First-principles data

NaZnSeH (space group R-3m, no. 166) | PBEsol+D3(BJ) | calculated band gap 2.1 eV
HfAgZn2 (space group Fm-3m, no. 225), on the lattice of LaAgZn2 | HSE06 | calculated band gap 0.0 eV